Computed values

Formula, System, Theory, Height gained by the nitrogen atom after 38.97 fs [Å], Height gained by the nitrogen atom after 47.83 fs [Å], Height gained by the nitrogen atom after 61.23 fs [Å], Height gained by the nitrogen atom after 77.44 fs [Å]
"bare TiN(111), ending in Ti", "recoil ejection of N from the surface, kick along the outward normal to the N atom, which has 6 N-Ti bonds to the surface and lies 1.14 Å below the highest atom, 0.93 nm² cell at 0 K, one trajectory after a recoil of 9.892 eV", r2SCAN molecular dynamics, 3.57, 4.01, 4.53, 5.06